Calculated properties

antiperovskite Sc3AlC (Pm-3m)
functional: HSE06
average DOS within approximately ±0.2 eV of the Fermi level: 0.092 states/eV per atom

Sc2GaN3 (P3m1), on the lattice of In2GaN3
functional: HSE06
theoretical bandgap energy: 3.17 eV

ordered Nb0.5Ta0.5Mo2 (Cmmm)
functional: LDA
average DOS within approximately ±0.2 eV of the Fermi level: 0.457 states/eV per atom

MgPd5Se (P4/mmm), on the lattice of MgPd5Te
functional: r²SCAN
average distance from each atom to its closest neighbor: 2.673 Å
Se-site bond length averaged over the 8 nearest neighbours: 2.604 Å